Computed values

| Formula | Case | Functional | Remark | Defect formation energy E^f for a mid-gap Fermi level [eV] | Favoured charge state with the Fermi energy at the middle of the band gap [e] | E_f(q = 0, EF = E_VBM) [eV] |
|---|---|---|---|---|---|---|
| gallium antimonide | interstitial Ar atom (Ar_{i}), Δμi = 0 for all elements, relative to the elemental phases | HSE06 hybrid DFT | an unsure finite-size correction; a lower state may be missing; not checked against measurements | 3.54 | 0.00 | 3.54 |